Compound  Space group  Case  Theory  Result
IrRu5  #65  at 9 GPa  r2SCAN  cell length a 3.770 Å; lattice parameter b 11.30 Å; lattice parameter c 3.768 Å; ρ 14.43 g/cc; mean nearest-neighbour (NN) spacing 2.654 Å; minimum first-shell distance around Ru 2.649 Å
BaSrTiS4  #107  -  PBEsol  volume 24 A^3/atom
Sc4TiMnPt6  #164  fixed Sc4TiMnNi6 cell  r2SCAN  net magnetic moment μ 0.3 Bohr magnetons per atom
Y2InGaAl3As7  Cm  -  evGW0@r2SCAN  calculated minimum direct energy gap 1.836 eV
V4RhPt  #216  +2.4% (001) biaxial strain  r2SCAN  ρ 10.18 g/cc; mean nearest-neighbour (NN) spacing 2.535 Å; minimum first-shell distance around Rh 2.785 Å; longest Rh bond length in the first coordination shell 2.986 Å; lattice strain perpendicular to the (001) planes -2.629 %
SiCl4 (tetrachlorosilane)  #217  at 1.5 GPa  r2SCAN+rVV10  mh* (harmonic average over directions) 1.525 m0; 50th-percentile optical transition energy 10.75 eV
Al2TeO6  #162  +3% (11-20) biaxial strain  PBEsol  calculated band gap 1.3 eV
MnPd6In  Cmcm  -  PBEsol  electronic density of states near the Fermi level (within about 0.4 eV) 0.796 states/eV per atom; spin polarization near the Fermi level 6.87 %; largest local spin magnetic moment μ_spin 3.955 Bohr magnetons; ΔE relative to the I4mm configuration 7.779 meV atom⁻¹